| compound | system | theory | remark | result |
|---|---|---|---|---|
| hydroxylated monoclinic HfO2(001), with 7.6 bridging OH per nm² | band of the Hf-Cl stretch of Cl bonded to Hf (the lower in wavenumber of 2 such; one mode per cell) at the reacting site before the step O-H* + O-HfCl3* → (O)2HfCl2* + HCl (earlier: HfCl4 binds at O-H and loses Cl as HCl; one surface proton had also moved), 1.1 nm² cell | DFT (PBEsol) | such values missed their lab check in r2SCAN+rVV10; less sure, as it couples to atoms that were held | band position (harmonic approximation) 306 cm⁻¹ |
| indium zinc oxide (amorphous, 1 In per 5 Zn) | O atom (bonded to 4 Zn; 3.71 Å from the defect) at interstitial H (charge -1; as a hydroxyl; nearest metals Zn at 2.3 Å, Zn at 2.3 Å, Zn at 2.5 Å, Zn at 2.5 Å and In at 2.6 Å) | DFT (r2SCAN) | such values missed their lab check; a learned potential made the glass; it may ionize in a larger cell; metals trap two of the electrons, and in HSE06 such forms are almost never as stable as charge +1 | C_Q(¹⁷O) 1.72 MHz; ηQ 0.36 |
| a free-standing (101) film of 12 cation layers cut from polar orthorhombic (Pca21) ZrO2 | polar axis c, with 3 H2O taken up on each face and 1 × (H⁺ taken off on the positive face and H⁺ added on the negative face) per 37 Å² cell | PBEsol on r2SCAN+rVV10 geometries | not checked against measurements; rough, as the bare film leaves this phase | change in total energy per cell when the adsorbate-free film takes up H2O (negative if stabilizing) -8.057 eV |
| (100) ScF3 at the fivefold site | ligand transfer F* + TiCl4 → Cl* + TiFCl3, which hands Cl to a top Sc atom (originally bonded to 5 F; already with 1 Cl in place of as many F), 1.62 nm² surface cell | r2SCAN+rVV10 | other bonds change too; the saddle covers only part of the step | zero-point energy contribution to the activation energy from the adsorbed state 0.00 eV; ΔZPE of the transition state relative to the separated reactants 0.03 eV |